* RhTa (P4/mmm), (101) face, film 9.1 angstroms in thickness: HISS+SOC calculated band gap 0.0 eV; vs measured: bulk RhTa (phase not stated): band gap = 0 eV (a metal, no gap)
* NiMg₄O₅ (C2/m), (100) face, film 8.6 angstroms in thickness: DFT (PBEsol) largest spin moment on one atom 1.524 μB
* WV₆Ge (Pm3̄), v_Ge⁰, 32-atom supercell, referenced to the pure elements: r2SCAN+SOC defect formation energy 5.1 eV
* zincblende iron mononitride (F4̄3m): TM density of states within about 0.4 eV of the Fermi level 0.653 states/eV per atom
* NbTi (I4/mmm), (110) face, film 4.9 angstroms in thickness: PET-OMAD-S (machine-learned potential) surface energy 2.0 J/m2
* LiNbTe2 (P63/mmc), neutral Te-on-Li antisite, 32-atom cell, from the pure elements: MACE-MPA-0 (machine-learned potential) defect formation energy 3.1 eV
* Ag₃W₅ (Immm), (100) face, film 6.7 angstroms in thickness: rev-vdW-DF2 (remark: doubtful: the cells may differ in a second way, such as a distortion that only some of them made, so their differences needn't come from the stated change) work function 4.7 eV
* In₃Sc₄YN₈ (P2/m), C_N (next to 4 In and 2 Sc), 1 out of 16: r2SCAN meta-GGA (remark: doubtful: the moment doesn't fit the electron count, so bands are partly filled on this k-mesh) net spin moment of the cell 0.830 μB, largest spin moment on one atom 0.320 μB
* PtZr₂Ge (P2₁/m), (010) face, film 7.8 angstroms in thickness: MS0 density of states within about 0.2 eV of the Fermi level 0.686 states/eV per atom
* RuZr₂Sr₃O₉ (P4/mmm), Y_Sr (site 1 of 2), 1 out of 6: r2SCAN meta-GGA lattice constant a 4.062 Å, lattice constant c 12.28 Å, mean distance from the doped site to its 12 nearest neighbours 2.763 Å, change in volume per atom -0.668 %
* Ba3NiSb2O9 (P-3m1), neutral Ni-on-Sb antisite, 30-atom cell: DFT (PBEsol) calculated gap between filled and empty levels 0.000 eV
* Bi₂Si₃O₉ (P6₃/m), Cr_Bi, 1 out of 4: vdW-DF-cx calculated widest gap near the Fermi level 1.630 eV, calculated gap between filled and empty levels 1.630 eV